At the r2SCAN level, cubic GaHfNi₂ in Fm3̄m, no. 225 shows a density ρ of 11.15 g/cm³, an energy relative to competing phases of 55 meV atom⁻¹, a cohesive energy (E_coh) of 5.20 eV/atom and a DOS at the Fermi level of 0.68 per eV per atom.

At the r2SCAN level, tetragonal Al₃Co₄Fe in P4/mmm, no. 123 shows a V/N of 11 Å³/atom.